Compound	System	Method	Remark	Activation energy relative to the separately adsorbed reactants [eV]
reaction Ru(C2H5)Cp(CO)2* + H* → RuCp(CO)2* + C2H6* on Ru(10-15) precovered with 11.8 H per nm²	1.69 nm² cell	r2SCAN+rVV10//rev-vdW-DF2	the same calculation in rev-vdW-DF2 missed its lab check on clean surfaces' barriers	1.40
reaction Mo(NH2)Cp2* + H* → Mo(NH2)(Cp)* + CpH* on Mo/N-terminated β-Mo2N(001)	-	r2SCAN+rVV10//rev-vdW-DF2	the same calculation in rev-vdW-DF2 missed its lab check; an adsorbate's ring lies on the surface, and has nearly left its metal; only an estimate, as no saddle converged	1.92